{"compound": "tungsten trioxide", "space_group": "P4/nmm, tetragonal", "method": "DFT (PBE)", "energy relative to the Pbca structure [meV/atom]": 4.43}
{"compound": "anatase HfO2", "space_group": "I41/amd", "method": "SCAN", "remark": "doubtful: it includes the strain energy of another functional's geometry", "energy relative to the Pbca structure [meV/atom]": 20.25}
{"compound": "cadmium antimonide", "space_group": "P6₃mc, hexagonal", "method": "DFT (r2SCAN)", "remark": "doubtful: it includes the strain energy of another functional's geometry", "energy relative to the Pbca structure [meV/atom]": 227.4}
{"compound": "silver(II) fluoride", "space_group": "P4₂/mnm, tetragonal", "method": "DFT (PBEsol)", "remark": "doubtful: it includes the strain energy of another functional's geometry", "energy relative to the Pbca structure [meV/atom]": 12.53}
{"compound": "CdAs", "space_group": "P6₃/mmc, hexagonal", "method": "LAK", "remark": "doubtful: it includes the strain energy of another functional's geometry", "energy relative to the Pbca structure [meV/atom]": 354.6}